According to DFT (r2SCAN), P substituting for Sc at the Σ5 (310)[001] symmetric tilt grain boundary in L12 Al3Sc (one solute atom per 1.06 nm²) (remark: not checked against measurements; the solute relaxes over 1 Å off that site) has a segregation energy from a substitutional site in bulk Al3Sc (negative if bound) (most stable site) of -1.59 eV.